DFT results

formula  space group  case  theory  result
InWO4  P21/c  (11-1) surface, ending in O over O and In2W2O4  r2SCAN+U  E_surf 0.75 J/m^2
Zn2(BO3)(OH)  P21  (10-2)-oriented surface, top layer ZnO, then Zn  r2SCAN  occupied surface-state energy relative to the VBM 0.40 eV; average surface stress (fxx + fyy)/2 (positive in tension) -0.2 N/m
zinc tin phosphide ZnSnP14  Pnma  -  r2SCAN  enthalpy of formation -0.09 eV atom⁻¹
T2-MgAl2C2  -  Li on the Mg site  DD-RSH-CAM  (-/0) thermodynamic transition level above the valence band edge 0.02 eV; (-/0) thermodynamic transition level below the conduction band edge 2.61 eV